HSE06 on r²SCAN geometries run on gallium zinc oxide (amorphous, 1 Ga per 2 Zn), Zn atom (bonded to 4 O at 1.90 to 2.06 Å), defect-free, quenched sample 6 (remark: such values missed their lab check; a learned potential made the glass) finished: nuclear quadrupole coupling constant C_Q of ⁶⁷Zn = 20.6 MHz
r2SCAN run on gallium zinc oxide (amorphous, 1 Ga per 1 Zn), Zn atom (bonded to 5 O; to 6 O without the defect; 3.69 Å from the defect) at an O vacancy holding two H (charge +2; as one H on metal and a hydroxyl; the missing O was bonded to 2 Ga and 1 Zn; nearest metals Ga at 1.7 Å, Ga at 1.9 Å, Zn at 2.3 Å, Zn at 2.7 Å and Ga at 3.4 Å) (remark: such values missed their lab check; a learned potential made the glass) finished: nuclear quadrupole coupling constant C_Q of ⁶⁷Zn = 17.3 MHz, EFG tensor asymmetry = 0.12
LAK on r²SCAN geometries run on amorphous phase of In-Ga-Zn-O with 5:1:3 cation stoichiometry, Zn atom (bonded to 5 O; to 4 O without the defect; 3.79 Å from the defect) at an O vacancy holding one H (charge -1; as H on metal; the missing O was bonded to 2 In and 2 Zn; nearest metals In at 1.7 Å, In at 2.0 Å, Zn at 2.3 Å, Zn at 2.9 Å and Ga at 3.6 Å) (remark: such values missed their lab check; a learned potential made the glass; it may ionize in a larger cell; metals trap two of the electrons, and in HSE06 such forms are almost never as stable as charge +1) finished: nuclear quadrupole coupling constant C_Q of ⁶⁷Zn = -17.1 MHz
LAK on r²SCAN geometries run on amorphous phase of In-Ga-Zn-O with 3:1:2 cation stoichiometry, Zn atom (bonded to 4 O; 3.58 Å from the defect) at an O vacancy (charge 0; the missing O was bonded to 3 In and 1 Ga; nearest metals In at 1.9 Å, In at 2.1 Å, In at 2.3 Å, Ga at 2.9 Å and Zn at 3.3 Å) (remark: such values missed their lab check; a learned potential made the glass) finished: nuclear quadrupole coupling constant C_Q of ⁶⁷Zn = 13.4 MHz
HSE06 on r²SCAN geometries run on gallium zinc oxide (amorphous, 1 Ga per 5 Zn), Zn atom (bonded to 4 O; 3.89 Å from the defect) at an O vacancy holding two H (charge 0; as two H on metals; the missing O was bonded to 1 Ga and 3 Zn; nearest metals Ga at 1.6 Å, Zn at 2.1 Å, Zn at 2.2 Å, Zn at 3.0 Å and Zn at 3.5 Å) (remark: such values missed their lab check; a learned potential made the glass; includes a lasting rearrangement of the glass) finished: nuclear quadrupole coupling constant C_Q of ⁶⁷Zn = 23.5 MHz
LAK on r²SCAN geometries run on InGaZnO4 (amorphous), Zn atom (bonded to 4 O; 2.90 Å from the defect) at an O vacancy holding one H (charge -1; as H on metal; the missing O was bonded to 1 In, 1 Ga and 1 Zn; nearest metals Ga at 1.7 Å, Zn at 1.7 Å, In at 2.4 Å, Ga at 2.6 Å and In at 2.9 Å) (remark: such values missed their lab check; a learned potential made the glass; it may ionize in a larger cell; metals trap two of the electrons, and in HSE06 such forms are almost never as stable as charge +1) finished: nuclear quadrupole coupling constant C_Q of ⁶⁷Zn = 16.4 MHz
HSE06 on r²SCAN geometries run on amorphous phase of In-Ga-Zn-O with 1:1:2 cation stoichiometry, Zn atom (bonded to 4 O; 3.63 Å from the defect) at an O vacancy (charge +2; the missing O was bonded to 2 In, 1 Ga and 1 Zn; nearest metals In at 2.3 Å, Zn at 2.5 Å, Ga at 2.8 Å, In at 2.8 Å and Ga at 3.0 Å) (remark: such values missed their lab check; a learned potential made the glass) finished: nuclear quadrupole coupling constant C_Q of ⁶⁷Zn = -17.2 MHz
HSE06 on r²SCAN geometries run on indium zinc oxide (amorphous, 1 In per 1 Zn), Zn atom (bonded to 4 O at 1.94 to 2.10 Å), defect-free, quenched sample 5 (remark: such values missed their lab check; a learned potential made the glass) finished: nuclear quadrupole coupling constant C_Q of ⁶⁷Zn = 20.3 MHz
HSE06 on r²SCAN geometries run on amorphous phase of In-Ga-Zn-O with 2:1:1 cation stoichiometry, Zn atom (bonded to 4 O; 3.11 Å from the defect) at an O vacancy with one H 2.6 Å away (charge -1; as H on metal; the missing O was bonded to 2 In and 2 Zn; the metals nearest to the vacant site are Zn at 1.6 Å, In at 1.9 Å, In at 2.1 Å, Zn at 2.5 Å and Zn at 3.5 Å) (remark: such values missed their lab check; a learned potential made the glass; metals trap two of the electrons, and in HSE06 such forms are almost never as stable as charge +1) finished: nuclear quadrupole coupling constant C_Q of ⁶⁷Zn = -18.7 MHz
r2SCAN run on indium zinc oxide (amorphous, 1 In per 2 Zn), Zn atom (bonded to 4 O; 2.81 Å from the defect) at an O vacancy holding two H (charge +2; as one H on metal and a hydroxyl; the missing O was bonded to 2 In and 1 Zn; nearest metals Zn at 1.9 Å, In at 2.0 Å, In at 2.0 Å, In at 3.2 Å and Zn at 3.9 Å) (remark: such values missed their lab check; a learned potential made the glass) finished: nuclear quadrupole coupling constant C_Q of ⁶⁷Zn = 24.5 MHz, EFG tensor asymmetry = 0.61
r2SCAN run on amorphous In-Ga-Zn oxide (In:Ga:Zn = 1:1:4), Zn atom (bonded to 3 O; to 4 O without the defect; 1.73 Å from the defect) at an O vacancy (charge 0; the missing O was bonded to 1 In and 2 Zn; nearest metals Zn at 1.6 Å, Zn at 1.7 Å, In at 1.8 Å, Zn at 2.8 Å and In at 3.0 Å) (remark: such values missed their lab check; a learned potential made the glass; the sign means little, as η is near 1) finished: nuclear quadrupole coupling constant C_Q of ⁶⁷Zn = 9.7 MHz, EFG tensor asymmetry = 0.98
r2SCAN run on indium zinc oxide (amorphous, 1 In per 5 Zn), Zn atom (bonded to 4 O; 2.89 Å from the defect) at two interstitial H from a split H2 (charge 0; as one H on metal and a hydroxyl; the metals nearest to either H are Zn at 1.7 Å, Zn at 1.7 Å, Zn at 2.3 Å, Zn at 2.4 Å and Zn at 2.6 Å) (remark: such values missed their lab check; a learned potential made the glass) finished: nuclear quadrupole coupling constant C_Q of ⁶⁷Zn = 16.5 MHz, EFG tensor asymmetry = 0.74